Crystal; Case; Method; Remark; Result
fcc Ir Σ11 (113)[1-10] symmetric tilt grain boundary containing Al solute; solute coverage of one atom per 0.86 nm²; DFT (PBEsol); only its sign in r2SCAN was checked against measurements; Rice-Wang change in the work of separation per solute atom (negative if embrittling) (solute left where the cleavage finds it) -0.42 eV
Ag_Co substitutional defect at the Σ11 (113) symmetric [1-10]-tilt grain boundary in fluorite CoSi2; solute coverage of one atom per 0.94 nm²; RPBE; "not checked against measurements; the fracture surfaces are metastable"; Rice-Wang change in the work of separation per solute atom (negative if embrittling) (solute left where the cleavage finds it) -1.36 eV
interstitial C at the coincidence interface of Pnma NiSi(010) with two sheets of graphene; one solute atom per 1.13 nm², matched at 4:21 surface cells, rotated by 12.6°, graphene strained by 2.4% and 1%; rev-vdW-DF2; "the same calculation in r2SCAN missed its lab check; an idealized interface, with no sites tried inside the graphene"; Rice-Wang change in the work of separation per solute atom (negative if embrittling) (solute on the NiSi fracture surface) 0.00 eV
Mo at the symmetric [1-210] tilt grain boundary with (10-11) boundary plane in hcp Ru; solute coverage of one atom per 0.66 nm²; RPBE; only its sign in r2SCAN was checked against measurements; Rice-Wang change in the work of separation per solute atom (negative if embrittling) (solute left where the cleavage finds it) 0.38 eV
S on the Mo site at the coincidence interface between tetragonal MoSi2(110) and Ti-terminated TiN(111); 1 solute per 0.71 nm², 4:9 surface unit cell match, twist angle 0.1°, TiN strain 0.9% and 0.6%; RPBE; "the same calculation in r2SCAN missed its lab check; an idealized interface, with no sites tried inside the TiN; the conductor would break within itself first"; Rice-Wang change in the work of separation per solute atom (negative if embrittling) (solute on the TiN fracture surface) -3.98 eV
interstitial H at the Σ5 (210)[001] symmetric tilt grain boundary in L12 Al3Sc; solute coverage of one atom per 1.12 nm²; DFT (PBEsol); not checked against measurements; Rice-Wang change in the work of separation per solute atom (negative if embrittling) (solute at its most stable site on either fracture surface) -0.56 eV
Ti substituting for Al at the Σ3 (111)[1-10] symmetric tilt grain boundary in CsCl-type RhAl; one solute atom per 0.61 nm²; DFT (PBEsol); "not checked against measurements; the fracture surfaces are metastable"; Rice-Wang change in the work of separation per solute atom (negative if embrittling) (solute at its most stable site on either fracture surface) -0.46 eV
Si substituting for Al at the coincidence interface of NiAl(110) with two sheets of graphene; a single solute atom per 1.04 nm², 9:20 in-plane cell ratio, misoriented by 30°, graphene strained 0.8%/-1.2%; r²SCAN+rVV10; "the same calculation in r2SCAN missed its lab check; an idealized interface, with no sites tried inside the graphene"; "Rice-Wang change in the work of separation per solute atom (negative if embrittling) (solute on the NiAl fracture surface) 0.03 eV; change in the work of separation per area (solute on the NiAl fracture surface) 0.00 J/m²"